* amorphous TiO$_{2}$ with 4.1 OH/nm², reaction O-[C4H12NSi]* + MoO2Cl2 → O-MoOCl2(O[C4H12NSi])* at a full inhibitor layer of bis(dimethylamino)dimethylsilane (bound by SiMe2(NMe2)2 + H* → SiC4H12N* + C2H7N; 2.0 per nm²), less one molecule per cell,, surface cell area 1.46 nm²: r²SCAN+rVV10 (remark: one patch of a glass that a learned potential made) Bader charge of the reacting Si atom at the transition state 3.07 e, Bader charge of the reacting Mo atom at the transition state 2.58 e
* amorphous SiO$_{2}$ with 4.1 OH/nm², reaction O-[C4H12NSi]* + MoO2Cl2 → O-MoOCl2(O[C4H12NSi])* at a full inhibitor layer of bis(dimethylamino)dimethylsilane (bound by SiMe2(NMe2)2 + H* → SiC4H12N* + C2H7N; 2.1 per nm²), surface cell area 1.45 nm²: r²SCAN+rVV10 (remark: one patch of a glass that a learned potential made; the slab has a lower form) Bader charge of the reacting Si atom at the transition state 3.06 e, Bader charge of the reacting Mo atom at the transition state 2.56 e
* amorphous Si3N4 with 4.3 NH2 and 4.3 NH per nm², reaction [C2H3O2]* + MoCl5 → Cl* + [C2H3O2]MoCl4 at a full inhibitor layer of acetic acid (bound by AcOH + NH2* → C2H3O2* + NH3; 4.3 per nm²), 1.16 nm² cell: r²SCAN+rVV10 (remark: an unconfirmed saddle; one patch of a glass that a learned potential made; the slab has a lower form) Bader charge of the reacting Si atom at the transition state 3.16 e, Bader charge of the reacting O atom at the transition state -1.30 e, Bader charge of the reacting Mo atom at the transition state 2.07 e, Bader charge of the reacting Cl atom at the transition state -0.46 e
* Ag(111) clean surface, reaction SiMe3(NMe2) → SiMe3* + NMe2* (dissociative adsorption), 1.15 nm² supercell: r²SCAN+rVV10 Bader charge of the reacting Si atom at the transition state 2.34 e, Bader charge of the reacting N atom at the transition state -1.03 e
* hydrogen-covered 4H-SiC(11-20), reaction CH3(g) + H* → CH4(g) (abstraction by a radical) at a surface Si atom, 1.07 nm² supercell: r²SCAN+rVV10 Bader charge of the reacting Si atom at the transition state 2.72 e, Bader charge of the reacting H atom at the transition state -0.51 e, Bader charge of the reacting C atom at the transition state -0.11 e
* hydroxylated wurtzite ZnO(0001), with 5.6 bridging OH per nm², reaction O-H* + SiMe3(NMe2) → O-SiMe3* + HNMe2 (SiMe3(NMe2) = (dimethylamino)trimethylsilane), 1.08 nm² cell: r²SCAN+rVV10 (remark: the polar slab has an unscreened field) Bader charge of the reacting Si atom at the transition state 3.03 e, Bader charge of the reacting N atom at the transition state -1.24 e
* amorphous Si$_{2}$N$_{2}$O surface model with NH$_{2}$, OH and NH groups at respective areal densities of 1.7, 3.4 and 3.4 nm⁻², reaction O-[C3H9Si]* + MoO2Cl2 → O-MoOCl2(O[C3H9Si])* at a full inhibitor layer of (dimethylamino)trimethylsilane (bound by SiMe3(NMe2) + H* → SiC3H9* + C2H7N; 2.5 per nm²), surface cell area 1.18 nm²: r²SCAN+rVV10 (remark: one patch of a glass that a learned potential made; the slab has a lower form) Bader charge of the reacting Si atom at the transition state 3.00 e, Bader charge of the reacting Mo atom at the transition state 2.55 e
* clean TiN(100) surface, reaction Si(nBu)(OH)3 → Si(nBu)(OH)2* + OH* (Si(nBu)(OH)3 = butyltrihydroxysilane), surface cell area 1.16 nm²: r²SCAN+rVV10 Bader charge of the reacting Si atom at the transition state 3.15 e, Bader charge of the reacting O atom at the transition state -1.30 e
* bare Mo(110), reaction SiMe2(NMe2)2 → SiMe2(NMe2)* + NMe2* (SiMe2(NMe2)2 = bis(dimethylamino)dimethylsilane), 1.12 nm² cell: r²SCAN+rVV10 (remark: crowded by its periodic images) Bader charge of the reacting Si atom at the transition state 2.01 e, Bader charge of the reacting N atom at the transition state -1.20 e